DFT results

1. In2AlPAs2 (P-3m1, #164), (10-10) slab, 10.0 Å film: DFT-r2SCAN work function φ 4.43 eV
2. Ca2Pd6Sn (P-3m1, #164), (0001) slab, 17.9 Å film: DFT-PBEsol work function φ 4.71 eV
3. KMnTe2 (I-4m2, #119), (100) slab, 10.7 Å film: DFT-PBEsol work function φ 3.60 eV
4. SrPt2GaAl (I-4m2), (100) surface, 8.4 Å film: TM work function φ 3.60 eV
5. Ta4Mo, (001) film, about 8 Å thick ({100} on the underlying cubic axes), with Nb for the outermost Ta: DFT-HSE06 work function φ 3.86 eV
6. Nb5AlSn2 (I4/mcm, #140), (101) slab, 4.6 Å film: DFT-HSE06 work function φ 4.07 eV
7. TaNb2Mo3 (Pmma, #51), (100) slab, 9.1 Å film: DFT-HSE06 work function φ 4.68 eV
8. Ti2NbPd (P4/mmm), (110) surface, 11.2 Å film: DFT-PBEsol work function φ 4.26 eV
9. Sr4Sb2N (I4/mmm, #139), (100) slab, 7.5 Å film: DFT-PBEsol work function φ 3.15 eV
10. PdPtSb2 (P-3m1, #164), (10-10) slab, 10.7 Å film: v2-sregTM work function φ 4.63 eV
11. Ca4Mg (I4/m, #87), (110) slab, 13.6 Å film: rev-vdW-DF2 work function φ 2.98 eV
12. TiRu3Al2, (010) film, about 13 Å thick ({110} on the underlying cubic axes), with Ge for the outermost Al: DFT-PBEsol work function φ 4.74 eV
13. RhSb2 (rhodium diantimonide) (P2_1/c, #14), (001) slab, 6.0 Å film: vdW-DF3-opt2 work function φ 4.45 eV
14. TiTaPtAl3 (Amm2, #38), (110) slab, 8.2 Å film: DFT-r2SCAN work function φ 4.22 eV
15. Sc2ZrN2 (R-3m, #166), (11-20) slab, 6.4 Å film: r2SCAN+SOC work function φ 3.02 eV
16. BaMg2Ag2Ga2 (R-3m, #166), (10-11) slab, 7.8 Å film: optB88-vdW work function φ 4.03 eV
17. NbRu3Ge2 (P4/mmm, #123), (110) slab, 6.3 Å film: r2SCAN+D3(BJ)+SOC work function φ 4.54 eV
18. Zr2O (P4_2/mnm, #136), (001) slab, 8.1 Å film: r2SCAN+D3(BJ)-ATM work function φ 3.35 eV
19. V8Mo (I4/mmm, #139), (101) slab, 11.3 Å film: MVS work function φ 3.94 eV
20. La4Y4Sc (I4/mmm, #139), (101) slab, 9.1 Å film: DFT-HSE06 work function φ 2.99 eV
21. Ca2Ir2Ni (Immm, #71), (100) slab, 6.5 Å film: v2-sregTM work function φ 3.58 eV
22. Cu4Al3 (R3m), (11-20) surface, 5.4 Å film: DFT-r2SCAN work function φ 4.31 eV
23. Ta5Mo4 (I4/mmm, #139), (100) slab, 19.3 Å film: DFT-PBEsol work function φ 4.13 eV
24. Ni3CuAl2 (Cmmm, #65), (100) slab, 6.9 Å film: MS-B86bl work function φ 4.40 eV
25. MnTa2S6 (C2/m), sheet, 1 layer: HSEsol (remark: doubtful: this k-mesh is coarse for a metal) work function φ 5.50 eV
26. Ag2CuSn (Pmmn, #59), (100) slab, 6.9 Å film: DFT-PBEsol work function φ 4.60 eV
27. TiVCoAl (F-43m), (110) surface, 4.2 Å film: PBEsol+SOC work function φ 4.23 eV
28. Sc3P2 (Pnma, #62), (010) slab, 7.5 Å film: WC work function φ 2.90 eV
29. GaO (gallium monoxide), slab model of the (110) surface, about 9 Å thick, with Al for the outermost Ga: DFT-PBEsol work function φ 4.69 eV
30. MgLaNi2Si2 (P-3m1, #164), (11-20) slab, 8.2 Å film: DFT-PBEsol work function φ 3.88 eV
31. Mo2VO6 (P4_2/mnm, #136), (001) slab, 12.5 Å film: DFT-r2SCAN (remark: doubtful: the cell's symmetry or starting geometry may have kept it from a lower structure) work function φ 4.39 eV
32. MgSc3In (Cmcm, #63), (001) slab, 4.6 Å film: DFT-r2SCAN work function φ 3.61 eV